Computed values

PBEsol, with HSE06's band energies run on tetragonal BeAl2SiN4 (I-42m), carriers: electrons finished: μn from full matrix elements, maximum over axes = 940 cm²/(V s), electron mobility perpendicular to the c axis in a tetragonal, trigonal or hexagonal crystal = 940 cm²/(V s), electron mobility μn parallel to c (tetragonal, trigonal or hexagonal symmetry) = 630 cm²/(V s), weighted electron mobility μ(m*_DOS/me)^(3/2) = 190 cm²/(V s), momentum relaxation time τm of electrons = 180 fs, absolute value of the Seebeck coefficient S at n = 10¹⁸ cm⁻³ (n-type, same model) = 320 μV K⁻¹